{"formula": "interstitial C atom in the vicinity of the a-HfO₂/a-InGaZn₄O₇ interface", "case": "1.7 Å inward from interface 2 in amorphous InGaZn₄O₇, bonded to 3 O at q = +4 and to 2 O + 1 Zn at q = +2", "xc": "TASK", "remark": "one site in one model; shallow levels aren't counted", "stable charge across the gap of amorphous InGaZn4O7 [e]": 4}
{"formula": "Si substituting for Al near the a-Al₂O₃/a-InGaZn₄O₇ interface", "case": "site in the amorphous Al₂O₃ film, 0.8 Å off interface 1, CN = 4 (O)", "xc": "TASK", "remark": "one site in one model; shallow levels aren't counted", "stable charge across the gap of amorphous InGaZn4O7 [e]": 1}